Simulation summary

| crystal | space group | system | functional | remark | ionization energy [eV] | measured |
|---|---|---|---|---|---|---|
| (112̄0) GaYN₂ surface | P3m1 | 7.0 Å film | PBEsol | - | 3.73 | - |
| Zn3SSe2 | I-4m2 | (100) surface, 3.9 Å film | r2SCAN | - | 6.02 | - |
| (100) TlNa₂PS₄ surface | I4̄2m | 7.0 Å film | SOGGA | - | 5.64 | - |
| (101̄1) Ti₂Al₂BaO₈ surface | P3̄ | 12.3 Å film | HSE06 | - | 7.51 | - |
| CaSnF6 | Fm-3m | (001) surface, 8.4 Å film | PBEsol | - | 9.53 | - |
| Sn₄TiS₅Se₅ | Cm | isolated sheet, 1 layer | LDA | doubtful | 5.92 | - |
| (010) Ti₃Se₄ surface | C2/m | 5.2 Å film | HSE06 | - | 4.74 | - |
| (100) PtCaH₄ surface | Immm | 9.6 Å film | HSE06 | - | 5.69 | - |
| brookite (TiO₂) | - | (010) surface plane, 13.8 Å film | PBEsol | - | 7.78 | TiO2 (phase not stated): ionisation energy 7.3 eV |
| (112̄0) AuLaAsH surface | P3m1 | 8.7 Å film | sX-LDA | - | 4.83 | - |
| Bi₃SbGa₂Te₉ | Cm | isolated sheet, 2 layers | HSE03 | doubtful | 5.14 | - |
| Hf3Zr2S6Te4 | Cm | sheet, 2 layers | r2SCAN+D3(BJ) | - | 5.00 | - |
| (111) NiK₂F₆ surface | Fm3̄m | 14.0 Å film | r2SCAN | - | 8.14 | - |
| (010) Pb₄SSe₃ surface | C2/m | 4.3 Å film | r2SCAN | - | 4.95 | - |
| (110) chalcopyrite GaInSb₂ surface | - | 8.9 Å film | HSE06 | - | 4.91 | - |
| (101̄0) NiSrO₃ surface | P6₃mc | 9.3 Å film | LDA+U | - | 4.29 | - |
| BaSnS3 | Pnma | (001) surface, 21.8 Å film | r2SCAN+D3(BJ) | - | 4.93 | - |
| Mo3S5Te | - | Se substituting for S (site 3 of 5) in a sheet, 1 in 15 | r2SCAN | doubtful | 5.42 | - |
| (010) AgLaSrSTe₂ surface | Cmcm | 14.4 Å film | HSE06 | - | 4.18 | - |
| BaO | - | film with its surfaces parallel to the (101̄0) planes, about 8 Å thick, with Ca for the outermost Ba | HSE06 | - | 4.41 | - |
| (112̄0) PtRbCsC₂ surface | P3m1 | 8.2 Å film | rev-vdW-DF2 | - | 2.44 | - |
| (112̄0) RhCsSe₂ surface | P3̄m1 | 9.7 Å film | vdW-DF2 | - | 3.45 | - |
| Ca2AsH | P4/nmm | (100) surface, 10.9 Å film | r2SCAN | - | 2.99 | - |
| YHBrI | R3m | isolated sheet, 1 layer | TASK | doubtful | 6.66 | - |